DFT results

| Crystal | System | Functional | Remark | Quadrupole coupling C_Q of ¹⁷O [MHz] | Field-gradient asymmetry η |
|---|---|---|---|---|---|
| low-density a-InGaZnO4 (ρ = 5.24 g/cm³) | O atom (bonded to 3 In and 1 Ga; 2.88 Å from the defect) at interstitial H (charge -1; as a hydroxyl; nearest metals Ga at 2.5 Å, In at 2.6 Å, In at 2.9 Å, Ga at 2.9 Å and In at 3.0 Å) | r²SCAN | such values missed their lab check; a learned potential made the glass; metals trap two of the electrons, and in HSE06 such forms are almost never as stable as charge +1; includes a lasting rearrangement of the glass; the sign means little, as η is near 1 | -2.28 | 0.95 |